DFT results

formula  space group  system  functional  remark  result
ZnNi2Mn  Fm-3m, no. 225  neutral zinc monovacancy, 32-atom cell, from the pure elements  r²SCAN+rVV10  -  formation enthalpy 2.48 eV
IrO2  Pa-3, no. 205  hydrogen dopant on an oxygen site, 1 in 16  HSE06  -  density of states N(E) averaged over approximately EF ± 0.4 eV 0.460 states/eV per atom
Al2GaV5  -  (100)-oriented film, about 9 Å thick ({110} on the underlying tetragonal axes), with In for the outermost Al  PBEsol  -  density of states N(E) averaged over approximately EF ± 0.2 eV 0.890 states/eV per atom
Mo3WTaN5  P3m1, no. 156  chromium dopant on a tungsten site, 1 in 4  HSE06  doubtful  substitution energy -1.16 eV
CaCo2BP  I4mm  -  r2SCAN  -  a-axis length 3.599 Å; lattice parameter c 10.37 Å
CoPTe  P213, no. 198  -  r2SCAN  -  a-axis length 5.829 Å; D_calc 7.296 g/cm³; mean nearest-neighbour (NN) spacing 2.384 Å; shortest interatomic distance 2.324 Å
ordered PtSe1.2Te0.8  P3m1, no. 156  phosphorus dopant on a selenium site (site 4 of 6), 1 in 18  rVV10  -  substitution energy 0.14 eV
Sr3As2  Immm, no. 71  (010) facet, 8.9 Å film  TM  doubtful: it includes the strain energy of another functional's geometry  specific surface energy 0.48 J/m^2